formula & case & method & remark & Morse-estimated fundamental ν01 [1/cm] \\
\hline
α-cristobalite SiO2(101) slab bearing 4.9 single silanols (≡Si-OH) per square nanometer of surface & band of the O-H stretch of weakly hydrogen-bonded OH bonded to Si (the lower in wavenumber of 2 such; one mode per cell) at the reacting site before the step O-H* + InMe3 → O-InMe2* + CH4, computational cell 1.6 nm² in area & r2SCAN+rVV10 & such values missed their lab check in r2SCAN+rVV10; rough for a hydrogen-bonded group & 3500 \\